Calculations on tetragonal La3Cr2N6 in I4/mmm, tetragonal (opposite spins on successive (110) layers) with PBEsol yield an atomic volume of 13.0 Å³/atom.
With PBEsol, we obtain for rhombohedral CdZn3SiO6 in R3m, rhombohedral (remark: doubtful: the gap is so narrow that the bands may be inverted) a m_e* of 0.12 m_0.
With LAK, we obtain for orthorhombic NbMoTi2O8 in C222, orthorhombic a density of states N(E) averaged over approximately E_F ± 0.4 eV of 0.187 states/eV per atom, a spin polarization P close to the Fermi level of 77.54 % and a maximum atom-resolved spin moment of 2.277 μ_B.
Calculations on monoclinic MnCoPd2Ni2 in P2/m, monoclinic with r2SCAN yield a polycrystalline longitudinal sound velocity of 5.017 km/s, a polycrystalline transverse sound velocity of 2.367 km/s and a Debye temperature Θ_D from the average sound velocity of 339.5 K.
Calculations on cubic Cs2HgF6 in Fm-3m, cubic with MS0 yield a reflectance at 589 nm of 18.80 %, a refractive index at 589 nm of 2.071, an imaginary refractive index (589 nm) of 0.878, a refractive index at 193 nm of 1.562 and an imaginary refractive index (193 nm) of 0.001.
With GAM, we obtain for monoclinic Hf2Pd3Au4 in C2/m, monoclinic (+1.6% [010] uniaxial strain) a calculated band-gap energy of 0.00 eV.
With HSE06, we obtain for rhombohedral Nb2Cr3Mo in R-3m, rhombohedral an atomic volume of 14.4 Å³/atom.
With LDA, we obtain for orthorhombic Ni2Pd2Sn3 in Amm2, orthorhombic (with the lattice vectors of Ni2Cu2Sn3) a density of states N(E) averaged over approximately E_F ± 0.2 eV of 0.524 states/eV per atom.
Calculations on tetragonal Hf2Ta5 in I4/mmm, tetragonal with MACE-MPA-0 (machine-learned potential) yield an atomic volume of 19.4 Å³/atom.
With r²SCAN+D3(BJ)+SOC, we obtain for trigonal Ag2Al3 in P-3m1, trigonal an atomic volume of 17.3 Å³/atom.
With LDA, we obtain for cubic Ba2FePbO6 in Fm-3m, cubic (remark: not the ground state) a density of states N(E) averaged over approximately E_F ± 0.2 eV of 0.239 states/eV per atom, a spin polarization P close to the Fermi level of -63.76 % and a maximum atom-resolved spin moment of 2.547 μ_B.
Calculations on CO2 in Pnma (at 2 GPa) with LDA (remark: doubtful: the pseudopotential, basis or grid may have caused an error) yield a calculated minimum direct energy gap of 7.091 eV.
With r2SCAN, we obtain for tetragonal CrCu4 in I4/m, tetragonal (with the lattice vectors of CrIr4) a density of states N(E) averaged over approximately E_F ± 0.2 eV of 0.442 states/eV per atom, a spin polarization P close to the Fermi level of 12.64 % and a maximum atom-resolved spin moment of 3.715 μ_B.
Calculations on alpha-CdP2 (pressure: 4 GPa) with GLLB-SC yield a m_e* of 0.51 m_0.
Calculations on orthorhombic Hf3PbO in Cmcm, orthorhombic (-3% equibiaxial strain in (010), other strain components zero) with r2SCAN yield an average nearest-neighbour interatomic distance of 2.365 angstrom, a smallest first-neighbour distance of hafnium of 2.191 angstrom and a longest Hf bond length in the first coordination shell of 2.332 angstrom.
With r2SCAN, we obtain for orthorhombic Fe4Pt2Au3 in Imm2, orthorhombic a formation energy of -0.03 eV per atom.
In the lab, Lu2O3 (cubic, Ia-3) shows a band gap of 5.8 eV. With TM, we obtain for A-type Lu2O3 in P-3m1 a calculated minimum direct energy gap of 3.753 eV.
With PBEsol, we obtain for cotunnite HfO2 in Pnma (-1% uniaxial strain along [010]) an optical transition energy (median) of 8.795 eV, a strain energy of 0.987 meV per atom and a uniaxial stress (tension positive) of -3.022 GPa.
Calculations on rhombohedral LiH3N3C3S3Cl in R3m, rhombohedral with r2SCAN (remark: doubtful) yield a m_e* of 1.75 m_0.
With HSE06+D3, we obtain for monoclinic Hf2Pt3SSe9 in Cm, monoclinic a calculated band-gap energy of 1.07 eV.
Calculations on monoclinic BaCdIn in C2/m, monoclinic with PBEsol yield an atomic volume of 30.7 Å³/atom.
Calculations on monoclinic Sn2N3O10 in Cm, monoclinic with r2SCAN yield a theoretical density of 3.541 g/cm^3, an average nearest-neighbour interatomic distance of 1.402 angstrom, a lattice parameter a of 5.999 angstrom, a cell parameter along the b axis of 15.16 angstrom, a lattice constant c of 4.785 angstrom and a conventional unit cell angle β of 108.8 degrees.
With SCAN0, we obtain for C4H10N4O2 in P21/c (+3.6% shear strain between [010] and [001]) a calculated minimum direct energy gap of 6.806 eV.
Calculations on hexagonal NbW3Se6Te2 in P-6m2, hexagonal (-1.6% [1-100] uniaxial strain) with mBEEF yield a density of states N(E) averaged over approximately E_F ± 0.4 eV of 0.238 states/eV per atom.